With optB86b-vdW, we obtain for Sr3As2S6 (space group C2/c) an E_f of -1.30 eV per atom. With HSE, we obtain for Ba₃Ge₂Te₆ (space group #167) an E_f of -1.17 eV per atom. With HSEsol, we obtain for TiZrZn₂N₄ (space group #7) an E_f of -1.06 eV per atom. With r²SCAN, we obtain for IrOs (space group #123) an E_f of 0.06 eV per atom. Calculations on Be₁₆NiSi₁₆As₃₂ (space group #1) with r²SCAN yield an E_f of -0.27 eV per atom. With r²SCAN, we obtain for CoBe12 (space group I4/mmm) an E_f of -0.01 eV per atom. With r²SCAN, we obtain for Au₂Ta₃N₂ (space group #194) an E_f of -0.64 eV per atom. Calculations on SnIn₂HgP₄ (space group #111) with r²SCAN+rVV10 yield an E_f of -0.16 eV per atom. Calculations on W₇Sc₂ (space group #139) (without spin polarization) with r²SCAN+rVV10 yield an E_f of 0.23 eV per atom. With GGA-PBEsol, we obtain for Ca₂SrSiO₅ (space group #140) an E_f of -3.08 eV per atom. Calculations on ReAgCa₂O₆ (space group #14) with r²SCAN yield an E_f of -2.21 eV per atom. Calculations on Be₂SrN₂ (space group #140) with r²SCAN yield an E_f of -1.22 eV per atom. Calculations on Cr₈Se₁₃ (space group #2) with r²SCAN yield an E_f of -0.78 eV per atom. Calculations on Sn₃IrY₅ (space group #193) with r²SCAN yield an E_f of -0.87 eV per atom. Calculations on PtPd₂Nb (space group #31) with r²SCAN yield an E_f of -0.57 eV per atom. Calculations on AgSbO3 (space group Fd-3m) with r²SCAN yield an E_f of -1.15 eV per atom. With r²SCAN, we obtain for Ta₂HfScBa₄O₁₂ (space group #166) an E_f of -3.44 eV per atom. With r²SCAN0, we obtain for Y3AlSi5ON10 (space group P2) an E_f of -1.69 eV per atom. Calculations on Pt₂NiNa₂Si₃ (space group #156) with r²SCAN+rVV10 yield an E_f of -0.32 eV per atom. Calculations on CdF₂·H₂O (space group #5) with r²SCAN+rVV10 yield an E_f of -1.75 eV per atom. Calculations on Zr₃Hf₂Ge₅ (space group #63) with r²SCAN yield an E_f of -0.79 eV per atom. With r²SCAN, we obtain for X2-Dy₂SiO₅ an E_f of -3.65 eV per atom. Calculations on Ir₃La₁₃O₂₄ (space group #148) with HSE yield an E_f of -3.01 eV per atom. Calculations on Zn₂SiO₄ phase II with r²SCAN+rVV10 yield an E_f of -2.28 eV per atom. Measurements on Zn2SiO4 (R-3) find a formation enthalpy of -1644 kJ/mol.